r²SCAN run on orthorhombic YMg4Al2 (Cmmm) finished: Drude plasma energy ħΩ_p = 4.99 eV, √⟨v_F²⟩ = 7.73 ×10⁵ m/s, product of electrical resistivity ρ and carrier mean free path λ = 15.9 ×10⁻¹⁶ Ω m², lowest plasma frequency ω_p = 4.87 eV, ħω_p (max) = 5.06 eV, electrical resistivity times electron mean free path (ρ·λ) for transport along the best axis = 15.4 ×10⁻¹⁶ Ω m²
r²SCAN run on orthorhombic In4Ga2Bi (Cmmm) finished: electron occupation of the 5s subshell per indium atom = 1.3, indium 5s band centre (filled states only, Fermi level at zero) = -4.38 eV, electron occupation of the 5p subshell per indium atom = 1.6, electron occupation of the 4s subshell per gallium atom = 1.2, gallium 4s band centre (filled states only, Fermi level at zero) = -5.92 eV, electron occupation of the 4p subshell per gallium atom = 2.1